amorphous ternary oxide containing gallium and zinc in a mole ratio of 1 to 1, 11 O atoms (those within 4 Å of the defect) at interstitial H (charge -1; as H on metal; nearest metals Zn at 1.7 Å, Ga at 1.8 Å, Zn at 3.1 Å, Zn at 3.2 Å and Ga at 3.2 Å) by r2SCAN meta-GGA (remark: not checked against measurements; a learned potential made the glass; usually not the lowest form at this charge; without the cell's charged background, about 0.2 eV higher per unit of positive charge) => average O 1s XPS binding-energy shift (initial-state approximation, referenced to the same atoms without the defect) -0.29 eV
amorphous In-Ga-Zn-O (In:Ga:Zn = 1:4:1), 13 non-hydroxyl O atoms (those within 4 Å of the defect) at interstitial H (charge +1; as a hydroxyl; nearest metals Ga at 2.4 Å, Ga at 2.4 Å, Ga at 2.8 Å, Zn at 2.9 Å and Ga at 3.0 Å) by r2SCAN meta-GGA (remark: not checked against measurements; a learned potential made the glass; without the cell's charged background, about 0.2 eV higher per unit of positive charge) => average O 1s XPS binding-energy shift (initial-state approximation, referenced to the same atoms without the defect) 0.01 eV
amorphous In-Ga-Zn oxide (In:Ga:Zn = 1:1:2), 11 O atoms (those within 4 Å of the defect) at an O vacancy (charge +2; the missing O was bonded to 4 Zn; nearest metals Zn at 1.9 Å, Zn at 2.2 Å, Zn at 2.4 Å, Zn at 2.7 Å and Zn at 2.9 Å) by r2SCAN meta-GGA (remark: not checked against measurements; a learned potential made the glass; without the cell's charged background, about 0.2 eV higher per unit of positive charge) => average O 1s XPS binding-energy shift (initial-state approximation, referenced to the same atoms without the defect) 0.20 eV